First-principles data

- Y3Ga3AlGe2 [P-62m]: DFT (r2SCAN) wavelength of the dip in R(λ) 450 nm, reflectance at the dip 55 %
- Sc2MnTeO8 [#65]: r²SCAN+U net spin moment 0.00 μ_B/atom
- C20H14CuO10 [P-1]: r²SCAN+rVV10 ⟨V_Bader⟩(Cu) 9.2 Å^3, ⟨V_Bader⟩(H) 4.7 Å^3, ⟨V_Bader⟩(C) 9.0 Å^3, ⟨V_Bader⟩(O) 15.5 Å^3
- La4RhSb [C2/c]: DFT (r2SCAN) unscreened Drude plasma frequency ħω_p 1.75 eV, lowest bare plasma energy over all polarisations 1.55 eV, lowest-energy plasmon 9.72 eV, −ε1/ε2 at 633 nm 0.08, solar absorptance at zero transmittance 45 %, visible light transmittance of a 10 nm film 33 %
- SrCaC2O6 [#26]: DFT (r2SCAN) elastic stiffness C44 29.8 GPa, elastic stiffness C55 32.6 GPa, elastic stiffness C66 19.2 GPa
- Al2Y2Ca [#127]: DFT (r2SCAN) number of 4d electrons per yttrium atom in filled states 2.1, occupied Y 4d band center relative to the Fermi level -1.34 eV, number of 3p electrons per aluminum atom in filled states 2.6, occupied Al 3p band center relative to the Fermi level -1.59 eV
- GdLuCu2O2Te2 [P4mm]: DFT (r2SCAN) E_f -1.96 eV/atom
- NbMnBiO5 [#2]: hybrid DFT (HSE06) calculated energy band gap 3.74 eV
- LiRu3O8 [P21/c]: hybrid DFT (HSE06) calculated energy band gap 1.42 eV
- MnLiCl4 [#2]: hybrid DFT (HSE06) magnitude of the largest Mn magnetic moment within atomic spheres 3.74 μ_B
- ZnMgCa2N [#123]: DFT (r2SCAN) imaginary part of the dielectric constant due to interband transitions at 3 eV 9.0, imaginary part of the dielectric constant due to interband transitions at 5 eV 3.4
- VIn2F6 [#14]: r²SCAN+U E_f -2.58 eV/atom
- WVNb14 [#123]: DFT (r2SCAN) unsigned on-site spin magnetic moment (V, w/ SOC) 1.72 μ_B
- CuPdLaAs2 [#119]: DFT (r2SCAN) calculated energy band gap 0.00 eV
- PuK2RbO5 [#71]: r²SCAN+U E_f -2.25 eV/atom
- tetragonal Heusler SnFeRh2: DFT (r2SCAN) free-carrier plasma frequency 5.14 eV, RMS Fermi velocity 7.65 ×10⁵ m/s, resistivity–mean free path product (ρλ) 15.9 ×10⁻¹⁶ Ω m², lowest free-carrier plasma energy 4.25 eV, highest plasma frequency ωp in any direction 6.58 eV, ρλ product along the best axis 9.79 ×10⁻¹⁶ Ω m²